First-principles data

## (110) BeZn3S4 surface [I-42m, No. 121], top layer ZnBeS2, then S, from the bulk band edges
DFT-r2SCAN results
electron affinity: 3.11 eV

## (11-1) AgHfO5P surface [C2/c, No. 15], top layer O, then Hf, from the bulk band edges
DFT-r2SCAN results
electron affinity: 3.36 eV

## (011) sodium trihydrogen selenite surface [P2_1/c, No. 14], top layer H, then Se, O, O and H, from the bulk band edges
DFT-r2SCAN results
electron affinity: 2.17 eV

## C6H6CdN10O2S [P-1], (010) surface, ending in H over half a plane of H and O, from the bulk band edges
DFT-HSE06 results
electron affinity: 1.83 eV

## (10-14) SnSc2MnO6 surface [R3, No. 146], top layer O, then 2 O, from the bulk band edges
DFT-HSE06 results
electron affinity: 3.04 eV

## (010) Sr2Sc2B4O11 surface [P-1, No. 2], top layer O, then SrO, from the bulk band edges
DFT-r2SCAN results
electron affinity: 1.46 eV

## IrAs3 [Im-3], (100) surface, ending in half a plane of As over As and Ir, from the bulk band edges
DFT-r2SCAN results
electron affinity: 4.24 eV

## (11-2) FeMnF5 surface [C2/c, No. 15], top layer 2 F, then F, from the bulk band edges
DFT-HSE06 results
electron affinity: 5.05 eV

## (011) ferroelectric tin hexathiohypodiphosphate surface, top layer half a layer of Sn, then S, from the bulk band edges
DFT-r2SCAN results
electron affinity: 3.14 eV

## krauskopfite (BaSi2O4(OH)2·2H2O), (010) facet, top layer H (out of OH), then O, H, O (out of OH) and H, from the bulk band edges
DFT-HSE06 results
electron affinity: 0.74 eV

## MgGa2V3O8 [C2/m], (001) surface, ending in Ga over 4 O, from the bulk band edges
DFT-HSE06 results
electron affinity: 3.29 eV

## (103) CdCu2SiS4 surface [I-42m, No. 121], top layer S, then Si, from the bulk band edges
DFT-HSE06 results
electron affinity: 3.78 eV

## CaGa2As2O7 [R32], (0001) surface, ending in half a plane of Ca over 3 O, from the bulk band edges
DFT-r2SCAN results
electron affinity: 0.54 eV

## MnF5 [P21], (021) surface, ending in F (out of MnF4) over half a plane of F, half a plane of F, Mn (out of MnF), half a plane of F and F, from the bulk band edges
r2SCAN+rVV10 results
remark: The electron affinity lies outside the usual range, so it may be wrong
electron affinity: 9.52 eV

## (010) WMnSr2O6 surface [P2_1/c, No. 14], top layer O, then O, from the bulk band edges
r2SCAN+U results
electron affinity: 3.03 eV

## SrP2 [P21/c], (11-1) surface, ending in P over P and Sr, from the bulk band edges
DFT-r2SCAN results
electron affinity: 2.52 eV

## (100) SnPtSe surface [Pca2_1, No. 29], top layer SnSe, then 2 Pt, from the bulk band edges
DFT-HSE06 results
electron affinity: 4.62 eV

## (111) Co2K6O5 surface [P4_2/mnm, No. 136], top layer K2O, then K, from the bulk band edges
r2SCAN+U results
electron affinity: -0.09 eV

## (010) RbZn2HP2O8 surface [P-1, No. 2], top layer H, then ZnO2, from the bulk band edges
DFT-r2SCAN results
electron affinity: 1.86 eV

## (01-12) PtMgSr3O6 surface [R-3c, No. 167], top layer O, then SrMg, from the bulk band edges
DFT-r2SCAN results
electron affinity: 1.19 eV

## (010) MnNaF4 surface [P2_1/c, No. 14], top layer F, then F and NaMn, from the bulk band edges
r2SCAN+U results
electron affinity: 5.58 eV

## BaSrAg2P2 [P-3m1], (10-12) surface, ending in P over Ag, from the bulk band edges
r2SCAN+rVV10 results
electron affinity: 2.58 eV

## (120) wurtzite-stannite MgCu2SiSe4 surface, top layer CuSe, then MgSe and Se, from the bulk band edges
DFT-r2SCAN results
electron affinity: 3.62 eV

## (20-1) IrInBa2O6 surface [C2/m, No. 12], top layer In, then Ba, from the bulk band edges
DFT-HSE06 results
electron affinity: 3.40 eV